First-principles data

## GeSi2O6 (space group C2)
MACE-MPA-0 (machine-learned potential) results
volume: 13.6 Å³ per atom

## α-Mg3Bi2
revPBE results
volume: 29.4 Å³ per atom